First-principles data

According to r2SCAN meta-GGA, a Zn atom (bonded to 4 O; to 5 O without the defect; 2.56 Å from the defect) at an O vacancy holding one H (charge -1; as H on metal; the missing O was bonded to 1 In and 3 Zn; nearest metals Zn at 1.7 Å, Zn at 1.9 Å, Zn at 2.6 Å, In at 3.1 Å and Ga at 3.3 Å) in glassy InGaZnO₄ (remark: such values missed their lab check; a learned potential made the glass; metals trap two of the electrons, and in HSE06 such forms are almost never as stable as charge +1; the sign means little, as η is near 1) has a C_Q(⁶⁷Zn) of -23.6 MHz and an EFG asymmetry parameter η of 0.91.